[vdW-DF3-opt1] RuPt in P4/mmm, (110) surface, 9.5 Å film: DOS near EF (about ±0.2 eV) = 1.422 states/eV per atom
[DFT (r2SCAN)] Ag4AuPd in C2/m, no. 12, (010)-oriented surface, 6.1 Å film (remark: doubtful): work function = 4.5 eV
[MACE-MPA-0 (machine-learned potential)] Cu2AgPt in I4/mmm, no. 139: E_f = 0.0 eV/atom
[DFT-PBEsol] AgPt6Zr in P4/mmm, no. 123: volume per atom = 16 Å³/atom
[DFT (r2SCAN)] In6NP5 in P3m1, no. 156, Si_{N}, 1 in 4: unit-cell parameter a = 4.113 Å, cell parameter along the c axis = 20.07 Å, average distance from the dopant site to its 4 nearest neighbors = 2.641 Å, ΔV_atom/V_atom = 2.069 %
[DFT (r2SCAN)] InPtRhHf in I-4m2, no. 119, (100)-oriented surface, 8.4 Å film: ⟨dNN⟩ = 2.736 Å, height difference between the highest and lowest nuclei in the film = 7.032 Å, shortest interatomic distance = 2.616 Å
[DFT-PBEsol] Au8InSn2 in C2/m, (100) surface, 22.1 Å film: DOS near EF (about ±0.2 eV) = 0.356 states/eV per atom
[hybrid DFT (HSE06)] LaOH in F-43m, (110) surface, 7.9 Å film: calculated energy band gap = 4.3 eV
[DFT-PBEsol] Pb2UCoO6 in Fm-3m: E_f = -1.8 eV/atom
[DFT (LDA)] InPdBa in C2/m, no. 12, (010)-oriented surface, 9.5 Å film (remark: doubtful: it includes the strain energy of another functional's geometry): surface energy = 1.0 J/m²
[SevenNet-l3i5+D3(BJ) (machine-learned potential)] AgKF6 in R-3m, no. 166: volume per atom = 15 Å³/atom
[HSE12s] TiNbV in P4/nmm, (110) surface, 6.7 Å film: work function = 4.6 eV